We ran RPBE on r²SCAN geometries on an extra Al atom in amorphous Ru80P20 (relaxed from the largest voids, mean over sites) (remark: not checked against measurements; a learned potential made the glass) and found that its solution energy (against bulk Al) is -0.57 eV. We ran rev-vdW-DF2 on r²SCAN+rVV10 geometries on one Ar atom in Si2N2O glass (most favorable site in one cell, center to nearest glass atom 2.65 Å before insertion, shortest contact after insertion 2.79 Å for Ar–N) (remark: not checked against measurements; a learned potential made the glass; bonds of the glass change; counted from a lower form of the glass) and found that its solution energy (from the free gas, negative if bound) is 0.35 eV. We ran r²SCAN+rVV10 on r²SCAN geometries on an interstitial Al impurity in hydrogenated silicon nitride dielectric (amorphous SiN:H, [H] = 20 at.%) (charge state +1, EF at midgap, averaged over the lowest-energy site of each cell) (remark: not checked against measurements; the glass is a bond-switching model; the guest binds to a flaw of the glass in some cells) and found that its solution energy (against bulk Al) is -0.91 eV and its solution energy (against a free Al atom) is -4.65 eV. We ran r²SCAN+rVV10 on r²SCAN geometries on an Ru atom inserted into amorphous Si2N2O (q = 0, ensemble mean over amorphous models, lowest-energy site in each) (remark: not checked against measurements; a learned potential made the glass; the guest binds to a flaw of the glass in some cells; the glass settled further in some cells) and found that its solution energy (against bulk Ru) is 2.53 eV and its solution energy (against a free Ru atom) is -4.14 eV. We ran PBEsol on rescaled r²SCAN geometries on an interstitial O atom (O_i) in iridium silicide IrSi in No. 62 (lowest-energy site, O referenced to gas-phase O2) (remark: not checked against measurements) and found that its solution energy (without zero-point energy) is 0.10 eV and its solution energy (with zero-point energy from r2SCAN) is 0.16 eV. We ran r²SCAN on S at a vacancy trap on the Ru sublattice of ruthenium silicide RuSi in No. 221 (S coordination: 6 Si + 2 Ru, incl. E_f of the Ru vacancy, μ_S from S2(g), μ_Ru from elemental Ru) (remark: not checked against measurements) and found that its solution energy (without zero-point energy) is 4.56 eV and its solution energy (with zero-point energy) is 4.59 eV. When an added Ru atom in a-SiCN:H (H content 39 at.%) (charge state +1, EF at midgap, averaged over the lowest-energy site of each cell) is calculated with PBEsol on r²SCAN geometries (remark: not checked against measurements; the glass is a bond-switching model; the glass settled further in some cells), the solution energy (against bulk Ru) is 3.13 eV and the solution energy (against a free Ru atom) is -4.63 eV. We ran PBEsol on rescaled r²SCAN geometries on S bound to a monovacancy in Cu in No. 225 (relative to the vacancy-free host, S adjacent to 12 Cu, H2S as S source and H2 as by-product) (remark: not checked against measurements) and found that its solution energy (without zero-point energy) is 0.76 eV and its solution energy (with zero-point energy from r2SCAN) is 0.65 eV.